| Crystal | Symmetry | Theory | Result |
|---|---|---|---|
| Li7NpS6 | R3 | r²SCAN | electron DOS effective mass 7.5 m_0; effective conduction band density of states (300 K) 5.1e+20 cm⁻³; separation between the lowest conduction band and the next one of the same spin 0.01 eV; separation between Ec↑ and Ec↓ 0.92 eV; mh 5.7 m_0; hole density-of-states effective mass 8.0 m_0 |
| RhPtZn6 | Pmm2 | r²SCAN | lightness in the CIE L*a*b* color space 81; CIE a* 0.00; colour coordinate b* 8; CIELAB chroma 8 |